DFT results

1. Mn2HgS3 (Imm2): PET-OMat-S (machine-learned potential) heat of formation -0.41 eV/atom
2. Al3As2GaSb2 (Amm2): revPBE (remark: doubtful: it includes the strain energy of another functional's geometry) heat of formation -0.28 eV/atom
3. Al4As3Sb (P-43m): DFT-PBE heat of formation -0.38 eV/atom
4. AlBaGa7Sr (Cm): MACE-MPA-0 (machine-learned potential) heat of formation -0.43 eV/atom
5. LaNb2O8Sc (I-4): DFT-r2SCAN heat of formation -3.38 eV/atom
6. Mo2O12TeW (I4mm): RPBE (remark: doubtful: it includes the strain energy of another functional's geometry) heat of formation -1.51 eV/atom
7. RhRu2 (Cmcm): DFT-PBE (remark: doubtful: it includes the strain energy of another functional's geometry) heat of formation 0.01 eV/atom
8. Cd2GeO6Si (P2_1/c): MACE-MPA-0 (machine-learned potential) heat of formation -1.73 eV/atom